Simulation summary

V3GaN (Cmcm), neutral Ga vacancy, 30-atom cell by r2SCAN+D3(BJ) → average DOS within approximately ±0.4 eV of the Fermi level 0.733 states/eV per atom
α-dicobalt silicide(1 1 0), 4.4-Å-thick slab by hybrid DFT (HSE06) → average DOS within approximately ±0.2 eV of the Fermi level 0.159 states/eV per atom, DOS spin polarization near EF 43.95 %, highest spin moment of any atom 1.881 Bohr magnetons